Simulation summary

PBEsol on r2SCAN+rVV10 geometries run on free film of brookite (Pbca) TiO2, with water at a chemical potential of -1.0 eV from a free molecule's energy at 0 K, from bulk and surface energies alone (remark: the same calculation in r2SCAN+rVV10 missed its lab check; probably wrong, as the bulk phases come out in the wrong order; rough under about 2 nm) finished: thickness above which it is more stable than the rutile (P42/mnm) phase (at that phase's density) = 1.3 nm